Within r2SCAN, the antiphase domain boundary on (110) in cubic indium arsenide (F-43m, cubic) (slid off the ideal structure parallel to the fault plane, biaxially compressed by 2% in that plane, fault repeat distance 30 Å) (remark: not checked against measurements; the bands overlap) is found to have a calculated band-gap shrinkage of 0.136 eV, a valence-band offset relative to the perfect crystal (positive when the edge is higher) of 0.131 eV and a conduction band offset relative to the perfect crystal (positive upward) of -0.005 eV.

Within HSE06 on r²SCAN geometries, the (11-20) inversion domain boundary with the IDB* structure in hexagonal beryllium oxide (P63mc, hexagonal) (periodic images 30 Å apart) (remark: not checked against measurements) is found to have a calculated band-gap shrinkage of 0.063 eV, a valence-band offset relative to the perfect crystal (positive when the edge is higher) of 0.058 eV, a conduction band offset relative to the perfect crystal (positive upward) of -0.004 eV and a calculated energy gap Eg of the pristine crystal (no fault) of 9.564 eV.

The extrinsic SF on (111) in cubic zinc selenide (F-43m, cubic) (periodic images 52 Å apart) was studied in r2SCAN (remark: not checked against measurements; a shift away from the gap comes only from the repetition), where its calculated band-gap shrinkage equals -0.004 eV, its valence-band offset relative to the perfect crystal (positive when the edge is higher) equals 0.005 eV and its conduction band offset relative to the perfect crystal (positive upward) equals 0.009 eV.

Within TASK on r²SCAN geometries, the coherent twin boundary with (111) as the twin plane in cubic indium phosphide (F-43m, cubic) (periodic rotation twins 35 Å apart, stretched 3% perpendicular to the twin plane, work against the corresponding constant stress counted) (remark: not checked against measurements; a shift away from the gap comes only from the repetition) is found to have a calculated band-gap shrinkage of -0.005 eV, a valence-band offset relative to the perfect crystal (positive when the edge is higher) of 0.004 eV and a conduction band offset relative to the perfect crystal (positive upward) of 0.008 eV.

Within r2SCAN, the (10-10) inversion domain boundary with the IDB* structure in hexagonal boron nitride (P63mc, hexagonal) (periodic images 31 Å apart) (remark: not checked against measurements) is found to have a calculated band-gap shrinkage of 0.010 eV, a valence-band offset relative to the perfect crystal (positive when the edge is higher) of 0.004 eV and a conduction band offset relative to the perfect crystal (positive upward) of -0.006 eV.

Within r2SCAN, the (110) antiphase domain boundary with a lateral shift in cubic gallium nitride (F-43m, cubic) (periodic images 30 Å apart) (remark: not checked against measurements) is found to have a calculated band-gap shrinkage of 0.145 eV, a valence-band offset relative to the perfect crystal (positive when the edge is higher) of 0.145 eV and a conduction band offset relative to the perfect crystal (positive upward) of 0.000 eV.